Calculated properties

Task: estimate the HSE result for Cs4B6Bi5Sb6 in F23.
Answer: formation enthalpy -0.2 eV atom⁻¹

Task: estimate the r²SCAN result for Sc4O3N in R-3m.
Answer: formation enthalpy -2.9 eV atom⁻¹

Task: estimate the r2SCAN+rVV10 result for wurtzite magnesium selenide in P63mc.
Answer: formation enthalpy -1.5 eV atom⁻¹
Experiment gives MgSe (phase not stated) a formation enthalpy of -272.9 kJ/mol.

Task: estimate the r²SCAN result for Cs3CdGaO4 in P212121.
Answer: formation enthalpy -1.6 eV atom⁻¹

Q: What does r²SCAN give for HfTiPt6 in P63/mmc?
A: The formation enthalpy is -1.0 eV atom⁻¹.

Q: What does r²SCAN give for KNiOF2 in P42/mmc?
A: The formation enthalpy is -2.0 eV atom⁻¹.

Q: What does r²SCAN give for Sr2MgNiMn4O12 in C2/m?
A: The formation enthalpy is -2.4 eV atom⁻¹.

Q: What does r²SCAN give for Sr2AlIrSbO3 in P4/nmm?
A: The formation enthalpy is -2.3 eV atom⁻¹.